a-GaZnO (Ga:Zn = 1:5), Ga atom (bonded to 4 O at 1.80 to 1.93 Å), defect-free, quenched sample 7 by r²SCAN (remark: such values missed their lab check; a learned potential made the glass) => ⁷¹Ga C_Q 34.3 MHz, EFG asymmetry parameter η 0.47
Si(100)-(2×1), with one H on each dimer atom, C atom (in a molecule with no bond to the surface; bonded to 3 H and N; one of 10 alike) of intact adsorbed Ta(NMe2)5, coverage 0.85 per nm² by HSE06 ΔSCF on r2SCAN+rVV10 geometries (remark: not checked against measurements) => core-level C 1s binding-energy shift relative to C bonded to 3 H and N in gaseous Ta(NMe2)5 -0.95 eV
the gas-phase reaction NbCl5(NMe3) → NbCl5 + NMe3 by a collision-limit estimate on ωB97M-V//PBE0-D3(BJ) (remark: not checked against measurements) => upper-bound log10 k(p→∞) at 200 °C, with k in s⁻¹ 7.7, upper-bound log10 k(p→∞) at 300 °C, with k in s⁻¹ 9.4, upper-bound log10 k(p→∞) at 400 °C, with k in s⁻¹ 10.6
Br/CoSi2(111) (Si-Co-Si trilayer termination) at 16.4 Br nm⁻², from the clean surface, removal of one surface atom as SiBr4(g), 1.10 nm² cell by rev-vdW-DF2//r2SCAN+rVV10 (remark: not checked against measurements; a rebuilt layer, which a real surface needn't reach; an upper bound; r2SCAN+rVV10's magnetism here may be an artefact) => energy required for removal at the least strongly held site found, any ligands being taken from the surface 0.50 eV
alpha-molybdenum(IV) telluride, Mg replacing Mo, with the pure elements as reservoirs by rev-vdW-DF2 with HSE06 band edges (remark: not checked against measurements) => defect formation enthalpy with the Fermi energy at midgap 1.69 eV, energetically most favorable charge state, Fermi level halfway between VBM and CBM -1 e
one B atom on free-standing monolayer h-BN with a 21.8° tilt boundary of pentagons and heptagons, with B-B bonds, the relaxed defect's two sides differ, and one is called the upper, where it lands from below by RPBE-D3(0) on r2SCAN+rVV10 geometries (remark: bonds of the sheet break open) => total magnetic moment 1 μB
hydroxylated α-Al2O3(0001), with 15.3 bridging OH per nm², then modified (OH replaced by Cl: 15.3 per nm²), recoil ejection of Al2Cl5 from the surface, kick along the outward normal to the group Al2Cl5 as a whole, which has 2 Al-Cl bonds to the surface and whose Al lies 1.71 Å below the highest atom, 1.37 nm² cell at 0 K, one trajectory after a recoil of 3.395 eV, the departing fragment being the kicked atoms with any ligands that hung on them, less any that have broken away by r2SCAN molecular dynamics => maximum restoring force on the departing fragment 1.19 eV/Å, upward displacement of the departing fragment at the peak retarding force 5.62 angstrom
bare GaN(10-10), surface N atom (bonded to 3 Ga, and to Al of the adsorbate; level with the adsorbate-free surface's top heavy atom; one of 2 alike) beside reacted AlCl3 (split into AlCl2 (on Ga and N) and Cl (on Ga)), coverage 1.01 per nm² by PBEsol ΔSCF on r2SCAN+rVV10 geometries (remark: its lab check passed, but had no case like this; other products may be lower) => N 1s core ionization energy (relative to the vacuum level of the surface with no adsorbate, calibrated using one experimental peak) 401.98 eV, N 1s BE shift from the substrate signal -0.10 eV
OH-covered bixbyite Y2O3(111), bridging OH site density 3.1 per nm², reaction O-H* + Y(EtCp)3 → O-Y(EtCp)2* + EtCpH (first ligand exchange), 1.94 nm² cell by r2SCAN+rVV10 => zero-point vibrational energy (ZPVE) correction to the TS energy, relative to the separated reactants -0.15 eV, zero-point vibrational contribution to the energy of reaction, from isolated reactants to isolated products -0.01 eV
oxygen interstitial near the interface between monoclinic HfO2(001) and amorphous SiO2, 5.5 Å into the amorphous SiO2 from interface 1, bonded to 1 O at charge +2, bonded to 2 Si at charge -2 by HSE06 (remark: one site in one model; includes a wider rearrangement of the stack; the defect moves or rebonds away from this site; not converged with the cell's size; its depth differs with its charge; this method missed its lab check) => Fermi level above the monoclinic HfO2 VBM at which charge states +2 and -2 have equal formation energy 2.06 eV, ε(+2/-2) below the conduction band minimum of monoclinic HfO2 3.62 eV, (+2/-2) charge transition level above the VBM of amorphous SiO2 2.61 eV, (+2/-2) charge transition level below the CBM of amorphous SiO2 4.86 eV
sliding parallel MoSi2N4 bilayer, from AbBcBbA BcCaCcB to AbBcBbA CaAbAaC stacking, under a vertical pressure of 2 GPa, sites lettered from the bottom, anions in capitals by r2SCAN+rVV10 (remark: this method missed its lab check) => shear domain wall thickness in the FK model 5.78 nm
bond-scission step SiClN(C(CH3)(NCH3))(CH3)* -> SiN(C(CH3)(NCH3))(CH3)* + Cl* on Sc/Si-terminated ScSi(010) in the c < a < b axis setting by optB88-vdW//rev-vdW-DF2 (remark: the same calculation in rev-vdW-DF2 missed its lab check; no saddle was found on the path) => E_max(proposed path) − E(adsorbed reactant) 0.00 eV
PtAl2 [Fm-3m], fluorite-type structure, under a constant hydrostatic pressure of 8 GPa, in tension along [100], other stresses relaxed, stress and strain counted from the hydrostatic state by r²SCAN (remark: past the first instability in r2SCAN) => true stress at 10% elongation 8.52 GPa, true stress at 12.5% elongation 10.2 GPa, true stress at 15% elongation 12.4 GPa, true stress at 17.5% elongation 14.6 GPa, true stress at 20% elongation 17.1 GPa, true stress at 22.5% elongation 20.0 GPa
wz-GaN:Li,P with 8.33% Li and 8.33% P as percentages of all cation sites, stress-free, one quasi-random Ga40Li4P4N48 cell by HSE06 on r2SCAN+rVV10 geometries (remark: this method missed its lab check) => computed VBM–CBM gap (counting any defect levels) 2.07 eV
clean Ru(0001), ordered monolayer of the phosphonic acid C10H6F17O3P (R-PO(OH)2 → RPO3H* + ½ H2, R = 1H,1H,2H,2H-perfluorodecyl) by rev-vdW-DF2 (remark: this kind of calculation missed its lab check) => optimal packing density among 2.27, 2.65 and 3.17 (lowest energy per molecule) 3.17 molecules/nm²
Al(N(CH3)2)(C2H5)2/Al-terminated D0₂₃-ZrAl3(110) by detailed balance with unit sticking on rev-vdW-DF2 (remark: this method missed its lab check on binding energies; some starts fell apart, so it may be short-lived) => log10 k_des (s⁻¹) at 200 °C -2.3, log10 k_des (s⁻¹) at 300 °C 1.5, log10 k_des (s⁻¹) at 400 °C 4.2
an extra Ir atom in amorphous WO3, charge +3, Fermi level at mid-gap, mean over cells' lowest sites by HSE06 on r2SCAN geometries (remark: not checked against measurements; a learned potential made the glass; the glass settled further in some cells) => E_sol vs. isolated Ir atom -8.38 eV
one Cr adatom on free-standing monolayer 1H-MoS2 with two S vacancies, one per face at the closest possible separation, under 2% biaxial tensile strain, at the transition state for passing through by r2SCAN+rVV10 (remark: the top is a crossing of two electronic states) => normal distance to the central plane of the 2D layer 0.26 angstrom, atoms-in-molecules (AIM) charge on Cr 0.26 e, Hirshfeld moment on Cr 1.42 μB, net spin moment 0.0 μB, shortest Cr-Mo distance 2.09 angstrom, E_def of the sheet 2.31 eV
V_PH complex close to the Al2O3/InP(001) (In-terminated) interface, 2.0 Å into the InP from interface 1, the upper cation-terminated (001) face of InP against Al2O3 by r²SCAN (remark: one site in one model; one charge is only metastable; includes a wider rearrangement of the stack; the same calculation in HSE06 missed its lab check) => (+1/0) charge transition level above the VBM of InP -0.33 eV
[Fe(C2H8N2)(OH)(H2O)3]+ in aqueous media, distorted octahedral, quintet, ligand bound by 2 amine N; ligand, in any protonation state: ethylenediamine by B3LYP-D4/C-PCM with no outer waters => highest harmonic vibrational frequency 3836 cm^-1
tetragonal P4mm PbZr0.5Ti0.5O3(001) ferroelectric capacitor with Au(001) electrodes under short-circuit boundary conditions, 17 cation planes thick, ending in PbO, ordered alloy, fcc Au strained to fit the film, abrupt single-domain model by r2SCAN+rVV10 (remark: not checked against measurements) => zero-field polarization Pz of the local structure in the middle of the film 74.9 μC/cm², displacement field D in the middle of the film 73.0 μC/cm², mid-film strain along the film normal, referenced to bulk with identical in-plane lattice constants -1.1 %, avg. out-of-plane polar cation–anion offset (bulk) 0.42 angstrom
wurtzite aluminium nitride [P63mc], complex of Be replacing Al and Si replacing Al, charge 0, C1 symmetry, local vibrational mode: the 2nd highest of 2, mostly of atoms other than the defect's Si and Be, in a phonon gap by PBEsol at r2SCAN's lattice (remark: its lab check passed, but had no case like this) => harmonic vibrational frequency 582 cm^-1
nickel monosilicide [Pnma], vacancy-mediated migration of Ir, starting from Ir on Si's site and a vacancy of Si, whose lowest pair has Ir moved to Ni's site, axes b < a < c by r²SCAN (remark: not checked against measurements; the host rearranges differently round the pair and the lone vacancy) => solute–vacancy binding energy (positive = attractive) 1.07 eV
beta-trisilicon tetranitride [P63/m], complex of Hf replacing Si and Mg replacing Si, net spin 0 μB at charge 0 and 1 μB at charge -1 by r²SCAN (remark: one vibration describes it poorly; from an extrapolated curve; such values missed their lab check) => SHR in charge state 0, from the geometry of charge state -1 16
the gas-phase protolysis SiH2Cl2 + CH3CH2OH → SiH2ClOCH2CH3 + HCl by transition-state theory with Eckart tunneling on ωB97M-V//ωB97X-D3(BJ) (remark: this method missed its lab check on rates; part of the path wasn't followed, so the barrier may be higher) => log10 rate constant (cm3 molecule-1 s-1, 100 °C, high-P limit) -19.4, log10 rate constant (cm3 molecule-1 s-1, 200 °C, high-P limit) -18.5, log10 rate constant (cm3 molecule-1 s-1, 300 °C, high-P limit) -17.8, log10 rate constant (cm3 molecule-1 s-1, 400 °C, high-P limit) -17.3
amorphous In-Zn oxide (In:Zn = 5:1), O atom (neighbours Zn at 1.89 Å (which has 4 O), In at 2.07 Å (5 O), In at 2.14 Å (5 O), In at 2.34 Å (4 O); 2.79 Å from the defect) at an O vacancy (charge 0; the missing O was bonded to 3 In; nearest metals In at 1.5 Å, In at 1.9 Å, In at 2.7 Å, In at 2.8 Å and Zn at 2.9 Å) by r2SCAN with half a core hole (remark: such values missed their lab check; a learned potential made the glass) => O K-edge onset energy relative to that of the same atom in the defect-free cell -0.39 eV, change in oxygen K-edge X-ray absorption centroid energy from that of the same atom without the defect -0.09 eV
ZnInGaO4 [R3m], Na on In's site, ordered model, neutral, 1e20 defects/cm³, averaged over directions by r2SCAN + T-matrix and Boltzmann transport (remark: this method missed its lab check; the real, disordered material conducts heat much less well) => κL (300 K, boundary MFP 20 nm) 4.53 W/m-K, κL (300 K, boundary MFP 100 nm) 7.03 W/m-K, κL (300 K, boundary MFP 1000 nm) 10.9 W/m-K
elementary step H2O2* + Cl* → OOH* + HCl* on Co(0001) by harmonic transition-state theory on optB88-vdW//rev-vdW-DF2 (remark: the same calculation in rev-vdW-DF2 missed its lab check on barriers; only an estimate, as no saddle converged; a reactant or product has no intact minimum) => log10(kf/s⁻¹) at 200 °C, per site at unit coverages 1.8, log10(kf/s⁻¹) at 300 °C, per site at unit coverages 3.7, log10(kf/s⁻¹) at 400 °C, per site at unit coverages 5.1
alpha-cristobalite SiO2 (101) surface carrying 4.9 × 10¹⁴ single silanols/cm², band of the O-H stretch of weakly hydrogen-bonded OH bonded to Si (the higher in wavenumber of 2 such; one mode per cell) at the reacting site before the step Hf-O-H* + TiCl4 → Hf-O-TiCl3* + HCl (earlier: HfCl4 binds at O-H and loses Cl as HCl, then H2O replaces the grafted group's Cl with OH, releasing HCl (three times)), 1.6 nm² cell by PBEsol (remark: such values missed their lab check in r2SCAN+rVV10) => harmonic frequency 3617 cm^-1
anatase titanium(IV) oxide, vanadium replacing Ti, charge 0, spin 1/2, about Cs symmetry, nucleus: O with 1 V at 1.77 Å and 2 Ti at 2.05 to 2.07 Å, 1.77 Å from the atom with the most spin by DD-PBE0 on HSE06 geometries => a_iso(¹⁷O) 6.69 MHz, electron–nuclear dipolar coupling constant T for ¹⁷O (A∥ = A_iso + 2T) 1.80 MHz, oxygen-17 quadrupole coupling constant (QCC) -1.53 MHz, spin-up minus spin-down electron count in the atom's Voronoi cell -0.038 electrons
perovskite BaZrO3:Ga,F (1 Ga_Zr + 1 F_O per 8 f.u.), lowest arrangement found, stress-free, space group P4 by r2SCAN+rVV10 (remark: not checked against measurements) => maximum atomic displacement of O relative to its ideal position 0.11 angstrom, maximum atomic displacement of F relative to its ideal position 0.00 angstrom
4H-SiC [P63mc], Si on C's site next to vanadium (V, which isn't a vacancy) on Si's site, 4H polytype, charge +2, spin 1/2, on the hexagonal site of C and the hexagonal site of Si, about Cs symmetry, nucleus: V with 4 C at 2.14 to 2.39 Å and 6 Si at 2.17 to 2.64 Å, part of the defect and with the most spin by DD-PBE0 on HSE06 geometries (remark: transition-metal guests' couplings missed their lab check; the orbital term is left out, and may be large) => isotropic hyperfine constant a_iso of vanadium-51 -47.8 MHz, ⁵¹V anisotropic hyperfine coupling constant b (A∥ = A_iso + 2b) -61.7 MHz